DFT results

Task: estimate the HSE06 on r2SCAN geometries result for an O atom (bonded to 2 Ga and 1 Zn; 2.89 Å from the defect) at interstitial H (charge +1; as a hydroxyl; nearest metals Ga at 2.3 Å, Zn at 2.6 Å, Zn at 2.7 Å, Ga at 2.9 Å and In at 3.1 Å) in InGaZnO4 (amorphous, low density, 5.53 g/cm³) (remark: such values missed their lab check; a learned potential made the glass).
Answer: quadrupole coupling C_Q of ¹⁷O 5.39 MHz